First-principles data

SnTaS3Se (space group Pm, monoclinic), 2D form, 1-layer
functional: rev-vdW-DF2
formation enthalpy: -0.66 eV atom⁻¹

CoVSi (space group Pnma, orthorhombic)
functional: LDA
remark: doubtful: it includes the strain energy of another functional's geometry
formation enthalpy: -0.60 eV atom⁻¹

CuPdSiGe3 (space group R3m, rhombohedral)
functional: PBE
formation enthalpy: -0.02 eV atom⁻¹

SnGe2O6 (space group C2, monoclinic)
functional: r2SCAN
formation enthalpy: -1.66 eV atom⁻¹